Simulation summary

compound	space group	method	elastic shear modulus [GPa]	modulus of elasticity [GPa]
Ca₃P₂	#167	r²SCAN	21	54